Calculations on the (110) surface of La3AuS6 in P-1 (7.1 Å film) with PBEsol+D3 yield a conduction band minimum below the vacuum level of 4.50 eV. Calculations on Li₄SO₃H₄ in Pm with RPA@r2SCAN yield an E_form of -1.45 eV atom⁻¹. With LDA, we obtain for Mg at the In position (next to 4 Ga and 8 In) in In₆GaBi in P4/mmm (sublattice concentration 1/24) (remark: doubtful: it includes the strain energy of another functional's geometry) a substitutional energy of -0.24 eV. With PBEsol, we obtain for a thin (100)-oriented layer of LaCoNiAs₂ (about 8 Å thick, with cerium in place of the outermost lanthanum) (remark: doubtful) a magnetic moment per atom of 0.03 μB per atom.